First-principles data

Q: What does DFT-PBE give for the (010) orthorhombic hafnium platinum silicide HfPtSi₂ surface (space group Pmc2₁, #26) (20.4 Å thick layer)?
A: The work function is 3.46 eV.

Q: What does DFT-PBEsol give for the (110) surface of MnV (space group Pm-3m) (6.0 Å film) (remark: doubtful)?
A: The work function is 4.87 eV.

Task: estimate the DFT-PBEsol result for the (001) orthorhombic SnPd surface (12.6 Å thick layer).
Answer: work function 4.26 eV

Q: What does DFT (LDA) give for a film with its surfaces parallel to the (001) planes of titanium monosilicide (TiSi) (roughly 10 Å in thickness, outermost Si sites occupied by C)?
A: The work function is 3.45 eV.

Task: estimate the DFT-PBEsol result for a film with its surfaces parallel to the (001) planes of cobalt aluminide (CoAl) (~12 Å thick, indexed on the ordered crystal's axes, outermost Al replaced by Si).
Answer: work function 5.08 eV

Q: What does rev-vdW-DF2 give for the (100) monoclinic Pt-Cu compound PtCu₃ surface (space group P2/m, #10) (12.6 Å thick layer)?
A: The work function is 5.16 eV.

Task: estimate the DFT-PBEsol result for the (0001) hexagonal W-Rh compound WRh₃ surface (space group P6₃/mmc, #194) (8.8 Å thick layer).
Answer: work function 5.20 eV

Q: What does r2SCAN+rVV10 give for the (111) L12 Ni₃Ti surface (space group Pm3̄m, #221) (6.2 Å thick layer)?
A: The work function is 4.95 eV.

Task: estimate the DFT-PBE result for the (100) surface of PdAg2 (space group C2/m) (12.7 Å film).
Answer: work function 4.43 eV

Q: What does optB88-vdW give for the (110) surface of Ta3Ti (space group Fm-3m) (4.7 Å film)?
A: The work function is 4.13 eV.

Task: estimate the DFT-PBEsol result for the (0001) surface of Pt2Si3 (space group P63/mmc) (18.0 Å film).
Answer: work function 4.33 eV

Q: What does DFT-PBEsol give for the (11-20) surface of Ti3AlN4 (space group P3m1) (6.4 Å film)?
A: The work function is 3.42 eV.